DFT results

| formula | space group | system | functional | remark | result | experiment |
|---|---|---|---|---|---|---|
| CsCl-type CsBr | - | - | PBE | - | Poisson's ratio νH in the Hill approximation 0.273; polycrystalline longitudinal elastic wave velocity vl 2.242 km s⁻¹; transverse wave speed cT in a polycrystalline solid 1.254 km s⁻¹; elastic-constant Debye temperature TD 119.3 K | Poisson's ratio 0.26 (cubic, polycrystal, 293 K), longitudinal speed of sound 2.491 km/s (CsCl type, single crystal, 286 K, Hill average of single-crystal constants, ultrasonic pulse), transverse speed of sound 1.393 km/s (CsCl structure, polycrystal, derived from elastic constants and density, VRH average), Debye temperature 136 K (from elastic constants) |
| Mg2HfTiO6 | P4/mmm | - | PBEsol | - | electron band mass 0.28 m0 | - |
| Ge2Bi2Te5 | Cm | biaxially strained by -1.6% in the (001) plane | PBEsol | - | distance from germanium to the furthest atom in its first coordination sphere 3.259 Å; out-of-plane strain normal to (001) 0.827 % | - |
| Hf2Fe2Ti2Ge5 | Ibam | - | PBE | - | largest atomic spin magnetic moment 2.160 μB | - |
| In2Cs2Br3F3 | R3m | biaxially strained by +1.2% in the (0001) plane | PBE | - | directional harmonic mean hole mass ⟨1/mh*⟩⁻¹ 1.277 m0 | - |
| La-123 (Cu3LaBa2O7) | - | biaxially strained by +1.6% in the (001) plane | PBEsol | - | distance from oxygen to the furthest atom in its first coordination sphere 2.003 Å; out-of-plane strain normal to (001) -1.230 % | - |
| Hf3ZrS8 | - | 2D slab | PBEsol | - | ionization potential (IP) 6.41 eV | - |
| TiGe | P6_3/mmc | - | r²SCAN | - | V/N 17.9 Å3/atom | - |
| NbTaK2O6 | P4/mmm | uniaxial [100] strain of +4.5% | HSE06 | - | calculated band-gap energy 2.83 eV | unstrained KTa0.5Nb0.5O3 (alloy): band gap 3.6 eV |
| In2Al5As5Sb2 | R3m | - | PBEsol | - | formation energy from the elements -0.25 eV/atom | - |
| NbTaLi2O6 | Amm2 | under biaxial strain of +1.5% in the (100) plane, other dimensions fixed | PBEsol | - | total energy per atom referenced to zero strain 2.017 meV atom⁻¹; average of the two in-plane principal stresses (tension taken as positive) 1.909 GPa | - |
| Ga5P3AsSb | Cm | - | GFN1-xTB (tight binding) | - | elastic-constant Debye temperature TD 306.6 K | - |
| Sn2CuAg2Ni3 | Pm | biaxially strained by +0.5% in the (010) plane | PBEsol | - | distance from copper to the furthest atom in its first coordination sphere 2.813 Å; out-of-plane strain normal to (010) -0.487 % | - |
| MoReS3Se | P3m1 | - | MS2 | - | density of states within about 0.2 eV of the Fermi energy 0.463 states/eV per atom; degree of spin polarisation around EF 28.28 %; largest atomic spin magnetic moment 0.473 μB | - |
| Sc3InN4 | Pmmn | - | PBEsol | - | V/N 13.5 Å3/atom | - |
| SnSiC2 | P3m1 | - | GLLB-SC | - | electron band mass 0.34 m0 | - |
| Pt | Fm-3m | - | PBEsol | - | density of states within about 0.2 eV of the Fermi energy 1.782 states/eV per atom; mean Fermi speed 4.320 10⁵ m/s; shear modulus (VRH average) 63.27 GPa; Young's modulus (Voigt–Reuss–Hill average) 176.7 GPa; elastic stiffness c11 350.6 GPa; elastic stiffness c12 251.7 GPa | shear modulus 60.9 GPa (annealed), Young's modulus 171 GPa (fcc, 293 K, static), C11 347 GPa (cubic, single crystal, 298 K), C12 250.7 GPa (single crystal, 300 K) |
| Cd6SSe2Te3 | P3m1 | - | PET-OMat-S (machine-learned potential) | - | softest optical mode frequency at q = 0 (negative if unstable) 18.90 1/cm | - |
| TiErC4 | Pmmm | - | PET-OMat-S (machine-learned potential) | - | formation energy from the elements 0.12 eV/atom | - |
| Co2RhAl | Immm | - | PBE | - | magnetic moment 0.88 μB per atom | - |
| GaSe | - | 2D slab | HSE06 | - | ionization potential (IP) 6.38 eV | - |
| Co2W2CS | Pmn2_1 | - | SevenNet-0 (machine-learned potential) | without LO-TO splitting | highest phonon wavenumber at q = 0 (without LO–TO splitting) 573 1/cm | - |
| Al2AsP | R3m | - | PBEsol | - | softest optical mode frequency at q = 0 (negative if unstable) 85.18 1/cm; relative permittivity εr (electronic contribution, averaged over directions) 8.905 | - |
| Fe2W3C | P4_132 | - | PBE | - | largest atomic spin magnetic moment 2.050 μB | - |